Calculated properties

At the vdW-DF level, pyrochlore Lu$_2$V$_2$O$_7$ (spin-paired calculation) (remark: doubtful: it includes the strain energy of another functional's geometry) shows a ΔE with respect to the FM-initialized state of 242.7 meV per V atom.
According to r2SCAN, VHfS$_4$ in I$\bar{4}$ (spin-paired calculation) (remark: doubtful: it includes the strain energy of another functional's geometry) has a ΔE with respect to the FM-initialized state of 362.6 meV per V atom.
At the r²SCAN+rVV10 level, Ca$_2$VO$_4$ in Pbam (spin-paired calculation) (remark: doubtful: it includes the strain energy of another functional's geometry) shows a ΔE with respect to the FM-initialized state of 616.0 meV per V atom.
According to PBEsol, In$_2$VF$_6$ in C2/m (spin-paired calculation) has a ΔE with respect to the FM-initialized state of 292.4 meV per V atom.
At the r2SCAN level, VPt2S6 in R-3 (spins alternating (0001) planes) (remark: doubtful: it includes the strain energy of another functional's geometry) shows a ΔE with respect to the FM-initialized state of 12.80 meV per V atom.
According to LDA, V3Zn in Pm-3m (spins alternating (111) planes) (remark: doubtful: it includes the strain energy of another functional's geometry) has a ΔE with respect to the FM-initialized state of -0.11 meV per V atom.
At the LDA+U level, CdVF$_6$ in Fm$\bar{3}$m (spin-paired calculation) (remark: doubtful: it includes the strain energy of another functional's geometry) shows a ΔE with respect to the FM-initialized state of 509.1 meV per V atom.